Compound	Space group	System	Method	Remark	Result
rhombohedral calcium disilicide	R3̄m, No. 166	randomly distributed Ca vacancies, 6.1 per 100 lattice sites, or 18% of the Ca sites	DFT (PBEsol)	-	N(E_F) 0.22 states/(eV atom)
free-standing (100) film of 4 cation layers cut from body-centred tetragonal (P42/mnm) ZnO	-	indexed on a 5.5 × 5.5 × 3.3 Å cell, bare	PBEsol on r2SCAN+rVV10 geometries	not checked against measurements	γ_surf (mean of both faces) 0.67 J/m2; E_rel (ref. bulk WZ, P63mc) 249.7 meV per cation; energy of the crystal that it was cut from relative to the bulk wurtzite (P63mc) phase 61.9 meV per cation; unsigned vacuum potential jump ΔV_vac between opposite faces 0.01 eV
scission of surface-bound Ru(CO)₃ into surface-bound Ru(CO)₂ and CO on Ru(101̄1)	-	-	harmonic transition-state theory on rev-vdW-DF2	this method missed its lab check on barriers; a ligand is bound by another atom than usual; the barrier may be too low, as DFT didn't follow the whole path; an earlier saddle may be higher	log10 of the forward rate constant in s⁻¹ at 200 °C 12.7; log10 of the forward rate constant in s⁻¹ at 300 °C 12.8; log10 of the forward rate constant in s⁻¹ at 400 °C 12.9
Cu3Sn	P63/mmc	-	DFT (r2SCAN)	not checked against measurements	S_F,open/S_F,total 95 %; contribution of closed hole sheets to the total Fermi surface area 5 %
slab model of the orthorhombic Pca21 Hf₀.₅Zr₀.₅O₂ (111) surface (free-standing, 5 cation layers)	-	polar axis c, Hf and Zr in alternate planes, with 2 H2O taken up on each face and 1 × (H⁺ taken off on the positive face and H⁺ added on the negative face) per 45 Å² cell	r2SCAN+rVV10	not checked against measurements	average cation Bader charge in cation layer 1 (counted from the positive polar surface) 2.66 e; average cation Bader charge in cation layer 2 (counted from the positive polar surface) 2.67 e; average cation Bader charge in cation layer 3 (counted from the positive polar surface) 2.67 e; average cation Bader charge in cation layer 4 (counted from the positive polar surface) 2.67 e; average cation Bader charge in cation layer 5 (counted from the positive polar surface) 2.67 e
amorphous InGaZnO4	-	O atom (bonded to 1 In, 1 Ga and 2 Zn; to 1 In, 1 Ga and 1 Zn without the defect; 3.89 Å from the defect) at interstitial H (charge +1; as a hydroxyl; nearest metals Zn at 2.3 Å, In at 2.5 Å, In at 2.6 Å, Ga at 2.8 Å and Zn at 3.0 Å)	DFT (r2SCAN)	such values missed their lab check; a learned potential made the glass	¹⁷O QCC (C_Q) -2.71 MHz; EFG asymmetry parameter η 0.27
amorphous multicomponent oxide with In, Ga and Zn cations in a mole ratio of 5:1:3	-	O atom (bonded to 2 In, 1 Ga and 1 Zn; to 3 In and 1 Ga without the defect; 3.68 Å from the defect) at an O vacancy holding two H (charge +2; as one H on metal and a hydroxyl; the missing O was bonded to 3 In and 1 Zn; nearest metals In at 2.1 Å, In at 2.1 Å, In at 2.6 Å, Zn at 2.7 Å and In at 3.6 Å)	DFT (r2SCAN)	such values missed their lab check; a learned potential made the glass; includes a lasting rearrangement of the glass	¹⁷O QCC (C_Q) 3.47 MHz; EFG asymmetry parameter η 0.34
one Ne atom on free-standing monolayer h-BN with a divacancy	-	in its well within the opening	r2SCAN+rVV10	-	displacement of the most displaced sheet atom 0.01 Å; total magnetic moment 0.00 μ_B
non-crystalline Ga-Zn oxide of metal composition Ga:Zn = 1:2	-	O atom (bonded to 1 Ga and 2 Zn; 2.95 Å from the defect) at interstitial H (charge -1; as H on metal; nearest metals Ga at 1.6 Å, Zn at 1.8 Å, Zn at 2.8 Å, Ga at 2.9 Å and Ga at 2.9 Å)	LAK on r2SCAN geometries	such values missed their lab check; a learned potential made the glass; usually not the lowest form at this charge; the sign means little, as η is near 1	¹⁷O QCC (C_Q) -3.89 MHz
amorphous SiOₓ with x = 1.75 (modelled as Si40O70)	-	reaction Si-O + H2O → Si-OH + H-O of one molecule with one Si-O bond, at one 1.63 Å bond picked for a low transition state, with the attacked Si bonded to 4 O, and the leaving O to 2 Si at an angle of 137° to the bond	transition-state theory on r2SCAN+rVV10	not checked against measurements; the glass is a bond-switching model; may be several orders of magnitude too high; no tunnelling or back reaction	common logarithm of the rate constant in s⁻¹ at T = 25 °C, given a molecule neighboring the bond -1.2; lg r at 25 °C (reaction frequency r per bond in s⁻¹, gas uptake equilibrated at 1 bar) -1.2
reaction SiCH3* + H* → CH4* + Si* on Si-terminated MnP-type RhSi(011) (axes b < a < c)	-	-	r2SCAN+rVV10//rev-vdW-DF2	not checked against measurements	energy of reaction with all species adsorbed separately 0.25 eV
gas-phase dissociation [(InF3)2]⁺ (rearranged) → InF3⁺ + InF3	-	-	ωB97M-V//ωB97X-D3(BJ)	not checked against measurements	energy of dissociation at 0 K 3.01 eV
tetragonal hafnium orthosilicate	I4₁/amd, No. 141	Si vacancy, net spin 3 μB at charge +1 and 2 μB at charge 0	HISS	the same atoms are lower as another defect; the spin is unsure	ΔQ (+1/0) 3.52 amu^½ Å; maximum ionic displacement between the +1 and 0 charge states 0.18 Å
elementary step Al(C₂H₅)₂Cl* → Al(C₂H₅)₂* + Cl* at the Al/Co-terminated (110) surface of CoAl	-	-	rev-vdW-DF2	this method missed its lab check	E_TS − E_IS, with the adsorbed reactant as initial state 0.02 eV; transition-state energy relative to the gas-phase reactant -1.75 eV
gaseous (1,5-cyclooctadiene)(ethylcyclopentadienyl)iridium (Ir(EtCp)(cod))	-	C atom (bonded to 3 H and C), isolated molecule	RPBE ΔSCF on r2SCAN+rVV10 geometries	its lab check passed, but lacked some of these elements	carbon 1s ionisation energy referred to the vacuum level and calibrated against one measured line 290.30 eV; C 1s XPS peak shift in binding energy, referenced to C with 4 bonded H neighbours in CH₄ vapour -0.54 eV
one Pb atom on free-standing monolayer 1H-WSe2 with one Se vacancy in the upper face	-	where it lands from above	r2SCAN+rVV10	this method missed its lab check	vertical displacement from the sheet midplane, upward positive 2.42 Å